Au1 C2 K1 (P4/mmm), (110) surface, film thickness 9.0 Å by HSE06 => electron affinity (EA) 2.6 eV
ordered Sr₀.₈Ca₀.₂S (I4/mmm), (100) surface, film thickness 8.4 Å by BLYP => electron affinity (EA) 1.8 eV